{"compound": "NiMoP2", "space_group": "P63/mmc, hexagonal", "system": "neutral P-on-Mo antisite defect, 32-atom simulation cell, with respect to the elemental phases", "method": "r2SCAN", "E_form [eV]": 4.0}